According to HSE12s, Al2Au3La (P6/mmm) has a bulk modulus of 106 GPa. At the PBEsol+SOC level, Ni4Co (R-3m) (under uniaxial strain of -1.2% in the [0001] direction) shows a theoretical band gap of 0.00 eV.